| formula | space group | system | functional | remark | result |
|---|---|---|---|---|---|
| Co1 Fe4(001) surface | Fmmm, no. 69 | 9.9 Å film | HSE06 | - | magnetic moment 2.7 μB/atom |
| rock-salt InP | Fm$\bar{3}$m, no. 225 | point defect Te$_{P}$, 1 in 27 | HSE06 | doubtful | near-Fermi-level density of states (DOS, window half-width ≈ 0.4 eV) 0.324 states/eV per atom |
| C4 Ga4 Mn2 Mo1 Ta5 | Cm, no. 8 | close pair | r2SCAN | - | near-Fermi-level density of states (DOS, window half-width ≈ 0.4 eV) 0.361 states/eV per atom; spin polarization ratio near the Fermi energy -17.30 %; total spin magnetic moment of the cell 11.56 Bohr magnetons; largest local spin magnetic moment μ$_{spin}$ 3.029 Bohr magnetons |
| Mg6Ir2Rh | P-3m1 | (0001) surface, 8.4 Å film | vdW-DF2 | doubtful: it includes the strain energy of another functional's geometry | surface energy γ 0.9 J/m2 |
| Ti3S | Cmcm | (010) surface, 9.2 Å film | LDA | - | near-Fermi-level density of states (DOS, window half-width ≈ 0.2 eV) 1.130 states/eV per atom |
| B1 Ca1 Ir1 | C2/m, no. 12 | - | PET-OMAD-S (machine-learned potential) | doubtful: it relaxed to a cell whose proportions differ from the given one's by over 8% | V/N 17 A^3/atom |
| Ba2CaPbTi4O12 | Fmm2 | - | MACE-MPA-0+D3(BJ) (machine-learned potential) | - | V/N 13 A^3/atom |
| Mn3 Ti2 V6 Zr1 | Immm, no. 71 | - | MACE-MPA-0 (machine-learned potential) | - | G$_{VRH}$ 45.87 GPa; isotropic Young's modulus in the Voigt–Reuss–Hill (VRH) scheme 126.1 GPa; maximum phonon frequency at Γ (simulation cell) 264.4 1/cm; alloy formation enthalpy from the Immm parent compounds TiV$_{2}$Mn and ZrV$_{2}$Mn 0.842 meV atom⁻¹; Poisson's ratio (Voigt–Reuss–Hill average) 0.374; aggregate compressional wave velocity V$_{P}$ 5.897 km s⁻¹ |